First-principles data

Crystal  Symmetry  Functional  Calculated minimum direct band gap [eV]
ordered ZnS₀.₆Se₀.₄  I4̄m2  PBEsol  1.618